Calculated properties

Zr2SeS3 (No. 12), (201) surface plane, top layer S, then S, Zr, S and Zr | r2SCAN+rVV10 | outer atoms move out from slab middle (S): -0.17 Å
MnCo2Al4 (No. 166), (01-12) surface plane, top layer half a layer of Mn, then Al | r2SCAN | outer atoms move out from slab middle (Mn): -0.12 Å